Computed values

HSE predicts that substitutional Cd on the Zr site (Cd_{Zr}) in HZO in P-1 (alloy with ordered site occupancies) (remark: a charge may not be stable; a further charge may be stable) has a highest stable defect charge state of 1 e. r²SCAN gives an O atom (bonded to 1 In and 2 Ga; 2.90 Å from the defect) at an O vacancy holding one H (charge -1; as H on metal; the missing O was bonded to 1 In and 2 Ga; nearest metals Ga at 1.8 Å, In at 2.1 Å, Ga at 2.4 Å, In at 3.0 Å and Ga at 3.6 Å) in amorphous In-Ga-O with In:Ga = 1:2 (remark: not checked against measurements; a learned potential made the glass; it may ionize in a larger cell; metals trap two of the electrons, and in HSE06 such forms are almost never as stable as charge +1; without the cell's charged background, about 0.2 eV higher per unit of positive charge; with the core hole its sign may differ) an initial-state O 1s core-level shift (CLS) from the mean O binding energy in the defect-free film of -0.19 eV and an initial-state chemical shift of the O 1s XPS binding energy from the same atom's defect-free value of -0.21 eV. ωB97X-D3(BJ) gives the gas-phase protolysis NiCp2 + CH3CH2OH → Ni(CH3CH2O)Cp + CpH a d(Ni–O) of the new bond in the first product of 1.74 Å, a Mayer's bond order for the new nickel-oxygen bond in the first-listed product of 0.98, a Hirshfeld stockholder charge on the first product's nickel atom of 0.30 e, a newly formed H–C bond distance in product 2 of 1.11 Å and a Mayer bond order (MBO) of the newly formed H–C bond in the second product of 0.92. ωB97M-V/SMD//B3LYP-D4 predicts that hydrolytic Si–O bond cleavage in the gallium silicate cluster Si(OH)3-OGa(OH)2(H2O) with aqueous H3O⁺ as the acid (extra explicit waters: 3, etchant: 1 M, mechanism: associative) (remark: this method missed its lab check; includes the metal's uptake of water; the metal may hold too few waters; forms with a further bridge, which can be much lower, were left out) has an electronic energy of the second intermediate (adduct) relative to the isolated reactants of -73.6 kJ mol⁻¹. GGA-PBEsol gives substitutional La on the In site (La_{In}) in bixbyite indium(III) oxide in Ia-3 (In(C2) site, q = +2) (remark: rough, as an atom is too loosely held to be harmonic) a La–O stretching force constant for the 2 nearest O neighbors of 6.4 eV/Å², a La–O stretching force constant for the 3rd to 4th nearest O atoms of 5.6 eV/Å² and a La–O stretching force constant for the 5th to 6th nearest O atoms of 6.4 eV/Å². r²SCAN gives Ti substituting for Ir at the coincidence interface of IrAl(110) with O-terminated α-quartz SiO2(0001) (one solute atom per 1.27 nm², matched at 10:6 surface cells, rotated by 0°, SiO2 strained by 1.4% and -0.6%) (remark: this method missed its lab check; an idealized interface, with no sites tried inside the SiO2; the partner has distorted; the host has moments that may be an artifact; the conductor would break within itself first; the fracture surfaces are metastable; the bare oxygen-rich face may have a lower form) a Rice-Wang change in work of separation per solute atom, solute on the IrAl fracture surface (negative if embrittling) of 0.84 eV and a change in Griffith work of interfacial separation due to the solute, per unit area, solute on the IrAl free surface after cleavage of 0.11 J/m². HSE06 on r2SCAN geometries predicts that a Ga atom (bonded to 5 O; to 6 O without the defect; 3.78 Å from the defect) at an O vacancy (charge 0; the missing O was bonded to 4 Ga; nearest metals Ga at 2.0 Å, Ga at 2.1 Å, Ga at 2.3 Å, Ga at 2.3 Å and Ga at 3.1 Å) in Ga2O3 (amorphous) (remark: such values missed their lab check; a learned potential made the glass) has a nuclear quadrupole coupling constant C_Q of ⁷¹Ga of -8.8 MHz. ωB97M-V/SMD//B3LYP-D4 gives the fifth intermediate in the aqueous cleavage of the Ge-O bond of Ge(OH)3-OSiH3 (a cluster model of SiGe's oxide) by oxalic acid (3 further explicit waters, etchant at 1 mol/L, associative path; at this point: adduct) a Ge–O(leaving group) Wiberg bond index of 0.41, an IAO net charge q(Ge) of the central atom of 1.71 e and a partial charge on the leaving oxygen from intrinsic atomic orbital analysis of -0.83 e. r2SCAN on HSE06 geometries predicts that substitutional Ni on the Zr site (Ni_{Zr}) in monoclinic zirconium dioxide (q = -2, S = 1, approximate C1 symmetry) has a spin population summed over all Ni atoms of 1.70 electrons, a spin population summed over all O atoms of 0.27 electrons and a spin population summed over all Zr atoms of 0.02 electrons. transition-state theory with Eckart tunneling on PW6B95-D3(BJ)//ωB97X-D3(BJ) gives the gas-phase addition WOF4 + H2S → W(OH)(SH)F4 (remark: not checked against measurements; may be far slower at low pressure) a log10 of the high-pressure-limit rate constant (cm³ molecule⁻¹ s⁻¹) at 100 °C of -27.8, a log10 of the high-pressure-limit rate constant (cm³ molecule⁻¹ s⁻¹) at 200 °C of -24.8, a log10 of the high-pressure-limit rate constant (cm³ molecule⁻¹ s⁻¹) at 300 °C of -22.7 and a log10 of the high-pressure-limit rate constant (cm³ molecule⁻¹ s⁻¹) at 400 °C of -21.3. RPBE//r2SCAN+rVV10 predicts that the etch step *RuOCl + *Cl → RuOCl2(g) (the Ru is an adatom, and takes Cl from the terrace) on Ru(10-10) with 6.5 Cl per nm² on its terrace (0.92 nm² cell) (remark: not checked against measurements; its electronic state is in doubt; r2SCAN+rVV10's magnetism here may be an artefact; the open-shell product is less sure) has a reaction energy to the separated products of 2.71 eV, an energy of the desorbed gaseous product relative to its adsorbed state of 2.40 eV and a desorption energy of the gas-phase product from its most stable adsorbed configuration found of 2.84 eV. r2SCAN on HSE06 geometries predicts that substitutional Rh on the Al site (Rh_{Al}) in alpha-aluminum oxide in R-3c (q = -2, S = 1, approximate C3 symmetry) has a spin population summed over all Al atoms of 0.00 electrons, a spin population summed over all O atoms of 0.39 electrons and a spin population summed over all Rh atoms of 1.60 electrons. HSE06 on r2SCAN geometries gives an O atom (bonded to 2 In and 1 Ga; 3.20 Å from the defect) at an O vacancy (charge +2; the missing O was bonded to 4 In; nearest metals In at 2.4 Å, In at 2.4 Å, In at 2.6 Å, In at 2.7 Å and Ga at 3.3 Å) in In-Ga-Zn oxide (amorphous, 3:2:1 metal atomic ratio) (remark: such values missed their lab check; a learned potential made the glass; includes a lasting rearrangement of the glass) a C_Q(¹⁷O) of 6.10 MHz. r2SCAN+rVV10 gives the reaction Se-Se + HCl → Se-Cl + H-Se of one molecule with one Se-Se bond in amorphous phase of As2Se3 (one selected 2.36 Å bond with a low TS, the attacked Se bonded to 1 Se and 1 As, the leaving Se bonded to 1 Se and 1 As at 99° to the bond) (remark: a learned potential made the glass) a computed gamma-point energy gap of the simulation cell before exposure to the molecule of 1.53 eV, a computed Γ–Γ gap of the periodic cell at the reactant-complex geometry of 1.48 eV and a computed Γ-point band gap of the product supercell of 1.44 eV. HSE06 on r2SCAN geometries gives bulk GaP (F-43m) in which 3.12% of the gallium sites are occupied by magnesium (impurity density 7.7×10²⁰ cm⁻³) (periodic neutral impurities, r2SCAN lattice of the undoped host, spin-orbit coupling neglected) (remark: this method missed its lab check) a computed carrier-induced bandgap shift at matched hole density (undoped host, uniform neutralising background) of 0.001 eV, a conductivity effective mass of the undoped host with an equal hole concentration in jellium of 0.449 m₀ and an unscreened plasmon energy of the undoped host at matched hole density in a homogeneous neutralizing background of 1.54 eV. HSE predicts that substitutional Ir on the Al site (Ir_{Al}) in wurtzite aluminum nitride in P63mc (charge -1, spin 3/2, about C3v symmetry, nucleus: Ir with 4 N at 2.10 to 2.14 Å, part of the defect and with the most spin) has a Voronoi spin population of the atom of 1.949 electrons, a s contribution to the site's PAW-sphere spin magnetisation of 0.101 electrons, a PAW-sphere p spin population of the atom of 0.045 electrons, an atomic d spin population ρ_d (PAW sphere) of 1.628 electrons and a f-electron spin density integrated over the atomic PAW sphere of 0.001 electrons. HSE06 on r2SCAN geometries predicts that an In atom (with a share of the trapped electrons; neighbours O at 2.23, 2.24, 2.28, 2.36 and 2.45 Å; nearest metal Zn at 2.61 Å; 3.31 Å from the defect) at interstitial H (charge -1; as a hydroxyl; nearest metals Ga at 2.3 Å, Ga at 2.5 Å, Ga at 2.5 Å, Ga at 2.9 Å and In at 3.3 Å) in amorphous In-Ga-Zn oxide (In:Ga:Zn = 1:4:1) (remark: such values missed their lab check, which had only other elements; a learned potential made the glass; metals trap two of the electrons, and in HSE06 such forms are almost never as stable as charge +1; includes a lasting rearrangement of the glass) has a ¹¹⁵In C_Q of -340 MHz and a quadrupolar asymmetry of 0.33. rev-vdW-DF2 gives CCHCHCHCC adsorbed on Ir(100) a net atoms-in-molecules (AIM) charge of the adsorbate of -0.95 e, an adsorption-induced work function change at a coverage of one adsorbate per 1.19 nm² of -0.66 eV and a highest harmonic vibrational frequency of the adsorbate of 3031 cm^-1. rev-vdW-DF2 predicts that the band of the bend of OH bonded to Hf and Si (mixed with the Si-O stretch of OH bonded to Si; bend of OH bonded to Si; the higher in wavenumber of 2 such; 2 modes per cell) at the reacting site before the step Hf-O-H* + GaMe3 → Hf-O-GaMe2* + CH4 (earlier: HfCl4 binds at O-H and loses Cl as HCl, then H2O replaces the grafted group's Cl with OH, releasing HCl (three times)) on α-cristobalite SiO2(101) with 4.9 single silanols per nm² (1.6 nm² cell) (remark: not checked against measurements) has an I_IR per cell (E ⊥ surface) of 16 km/mol. PBEsol on rescaled r2SCAN geometries predicts that a free-standing 1.17 nm thick (001) film of tantalum arsenide in I41md (thickness: 8 atomic layers, termination: asymmetric (Ta on top), top-side adsorbate: ordered F at 8.4 atoms/nm², temperature: 300 K, transport axis: in-plane <100> with the higher conductance) (remark: not checked against measurements; for the clean film: a lower magnetic state may have been missed) has a ballistic conductance normalized to the clean-film value in the same crystallographic direction of 0.903. optB88-vdW//rev-vdW-DF2 predicts that HF/Rh(100) (remark: the same calculation in rev-vdW-DF2 missed its lab check on binding energies) has a harmonic free energy of adsorption at 10 Pa and 200 °C of 0.65 eV, a harmonic free energy of adsorption at 10 Pa and 300 °C of 0.83 eV and a harmonic free energy of adsorption at 10 Pa and 400 °C of 1.00 eV. r²SCAN predicts that an In atom (bonded to 5 O; 3.65 Å from the defect) at an O vacancy (charge +2; the missing O was bonded to 2 In, 1 Ga and 1 Zn; nearest metals Ga at 1.6 Å, Zn at 2.1 Å, In at 2.6 Å, In at 2.8 Å and Zn at 3.4 Å) in In-Ga-Zn oxide (amorphous, 2:1:2 metal atomic ratio) (remark: not checked against measurements; a learned potential made the glass; without the cell's charged background, about 0.2 eV higher per unit of positive charge; with the core hole its sign may differ) has an initial-state In 1s core-level shift (CLS) from the mean In binding energy in the defect-free film of -0.02 eV and an initial-state chemical shift of the In 1s XPS binding energy from the same atom's defect-free value of 0.22 eV. r²SCAN gives substitutional Ca on the W site (Ca_{W}) in tungsten mononitride in Pm-3m a q_Bader(Ca) of 1.29 e, a magnetic moment on the Ca atom of 0 μB, a trace of the relaxation volume tensor of 7.2 Å3 and a minimum Ca-N distance of 2.20 Å. r2SCAN+rVV10 gives a top Hf atom (originally bonded to 6 F) carrying 4 hfac (the surface has 4 F fewer) on (-111) surface of HfF4 (simulation cell with a 1.78 nm² cross-section parallel to the surface) (remark: a state may be metastable) a QTAIM charge of the Hf atom of 2.82 e, a combined Bader charge of the ligands of -2.83 e, an outward displacement of the Hf atom of 3.47 Å and a number of surface atoms still bonded to the Hf atom of 0. r²SCAN predicts that an O atom (bonded to 1 In and 2 Ga; 2.77 Å from the defect) at an O vacancy (charge 0; the missing O was bonded to 2 In and 2 Ga; nearest metals Ga at 1.6 Å, In at 2.0 Å, In at 2.2 Å, Ga at 2.2 Å and Zn at 3.5 Å) in In-Ga-Zn oxide (amorphous, 2:3:1 metal atomic ratio) (remark: such values missed their lab check; a learned potential made the glass) has a C_Q(¹⁷O) of 3.67 MHz and a quadrupolar asymmetry of 0.60. HSE06 on r2SCAN geometries predicts that an In atom (bonded to 5 O and 1 H; to 6 O without the defect; 2.03 Å from the defect) at an O vacancy holding one H (charge +1; as H on metal; the missing O was bonded to 2 In and 1 Ga; nearest metals Ga at 1.9 Å, In at 2.1 Å, In at 2.4 Å, Ga at 3.0 Å and In at 3.1 Å) in amorphous In-Ga-O with In:Ga = 2:1 (remark: such values missed their lab check, which had only other elements; a learned potential made the glass) has a ¹¹⁵In C_Q of 191 MHz. ωB97M-V//r2SCAN+rVV10 gives the reaction Sb2(g) → Sb2* (adsorption of a growth species) on clean GaAs(111)A-2×2 (1.66 nm² cell) (remark: not checked against measurements; its electronic state is in doubt) a reaction energy for adsorption (negative if exothermic) of -1.33 eV. rev-vdW-DF2 predicts that the band of the Ge-Si stretch of SiH3 bonded to Ge (one mode per cell) at the reacting site after the step SiH3Cl(g) → SiH3* + Cl* (at neighbouring atoms of two dimers in one row (bare Ge and bare Ge)) on H/Si(001)-(2×1) (fully covered apart from the reacting sites) (cell covering 2.4 square nanometres) (remark: the product may have lower forms) has a harmonic frequency of 336 cm^-1. r2SCAN on HSE06 geometries predicts that the B-Mn pair (B_{Ga}–Mn_{Ga}) in wurtzite gallium nitride (charge +2, spin 1, about Cs symmetry, nucleus: Ga with 4 N at 1.94 to 2.02 Å, 3.18 Å from the atom with the most spin, mean of 2 alike) (remark: the isotropic part lacks core polarization; in a test radical the isotropic part was over 25% off the all-electron value) has an isotropic hyperfine parameter a(⁶⁹Ga) of 26.3 MHz and an axial hyperfine coupling constant b of ⁶⁹Ga (with A∥ = a + 2b) of 1.80 MHz. r²SCAN predicts that a Mn interstitial (Mn_{i}) in cubic boron arsenide in F-43m (most stable configuration on the diffusion path) (remark: not checked against measurements) has a lowest eigenvalue of the elastic dipole tensor in charge state 0 (positive for lattice expansion) of 7.9 eV, an intermediate eigenvalue of the elastic dipole tensor in charge state 0 (positive for lattice expansion) of 7.9 eV and a P_1 in the 0 charge state (elastic dipole principal values ordered P_1 ≥ P_2 ≥ P_3, positive for dilatation of the crystal) of 12.4 eV. r²SCAN predicts that an O atom (bonded to 1 In and 2 Ga; 3.29 Å from the defect) at interstitial H (charge -1; as H on metal; nearest metals In at 1.8 Å, Ga at 2.9 Å, Ga at 3.0 Å, Ga at 3.2 Å and Ga at 3.3 Å) in amorphous In-Ga oxide (In:Ga = 1:1) (remark: not checked against measurements; a learned potential made the glass; usually not the lowest form at this charge; without the cell's charged background, about 0.2 eV higher per unit of positive charge; with the core hole its sign may differ) has an initial-state O 1s core-level shift (CLS) from the mean O binding energy in the defect-free film of -0.59 eV and an initial-state chemical shift of the O 1s XPS binding energy from the same atom's defect-free value of -0.24 eV. rev-vdW-DF2 predicts that Sc on one Si site 5.4 Å below the Si-terminated C49-TiSi2(021) surface (axes a < c < b) (remark: this method missed its lab check on pure metals; the real surface would probably be partly covered by its own adatoms) has an energy to replace one silicon atom with scandium using the elemental solids as reservoirs of 1.03 eV.